DFT results

Formula & Symmetry & System & Method & Remark & Result \\
\hline
TaPd & P4/nmm & W substituting for Pd, 12.5% W & DFT (r2SCAN) & - & unit cell dimension a 3.273 Å; c-axis length 6.160 Å; mean distance between the dopant and its 14 nearest neighbours 2.952 Å; lattice volume change on a per-atom basis 0.669 % \\
La2Rh2Au & P4/mbm & (100) surface, 11.1 Å film & hybrid DFT (HSE06) & doubtful: it includes the strain energy of another functional's geometry & surface energy per unit area 1.1 J m-2 \\
RbAg3Te2 & C2/m & (110) surface, 13.0 Å film & DFT (r2SCAN) & - & E$_{vac}$ − E$_{VBM}$ 4.2 eV \\
monoclinic AgAuCaGeS$_{2}$Se$_{2}$ & C2, No. 5 & - & DFT (PBEsol) & - & average volume per atom 24 Å³ per atom \\
(110) tetragonal Fe$_{2}$PdTi$_{3}$ surface & P4/mmm, No. 123 & slab thickness = 10.1 Å & DFT (r2SCAN) & - & avg. NN distance r$_{NN}$ 2.491 Å; film thickness measured between the outermost atomic centers 8.459 Å; shortest nearest-neighbor distance 2.304 Å \\
tetragonal Ag$_{5}$Ca$_{2}$Zn$_{2}$ & P4/mmm, No. 123 & neutral Ag-site vacancy (next to 2 Zn), 36-atom cell, chemical potentials of the pure elements & PET-OMAD-S (machine-learned potential) & - & formation energy E$_{f}$ 0.6 eV \\
orthorhombic O$_{4}$Pb$_{3}$ & Pbam, No. 55 & substitutional Co on the Pb site (site 1 of 2), sublattice concentration 1/12 & DFT (PBEsol) & - & calculated HOMO-LUMO gap 0.000 eV \\
(11$\bar{2}$0) trigonal As$_{2}$Hg surface & P$\bar{3}$m1, No. 164 & slab thickness = 9.2 Å & optB88-vdW & - & calculated min. direct gap 0.805 eV \\
hexagonal Si$_{3}$TiWZr$_{3}$ & P$\bar{6}$c2, No. 188 & substitutional Sc on the Zr site, sublattice concentration 1/12 & AM05 & - & near-Fermi-level density of states (DOS, window half-width ≈ 0.4 eV) 0.579 states/eV per atom \\
monoclinic Lu$_{2}$O$_{7}$Si$_{2}$ & P2$_{1}$/m, No. 11 & neutral O-site vacancy (site 5 of 5), 44-atom simulation cell & hybrid DFT (HSE06) & - & mean radial shift ⟨Δr⟩ of the defect's first neighbours (negative if inward) -0.158 Å; displacement d$_{max}$ of the most displaced host atom 0.160 Å \\
(100) tetragonal Cd$_{2}$Hg$_{2}$Te$_{5}$Zn surface & I$\bar{4}$m2, No. 119 & slab thickness = 6.8 Å & hybrid DFT (HSE06) & - & calculated min. direct gap 1.637 eV \\
orthorhombic AgSe$_{3}$Ta & Cmcm, No. 63 & - & PET-OMAD-S (machine-learned potential) & - & Debye characteristic temperature from elastic data 204.3 K \\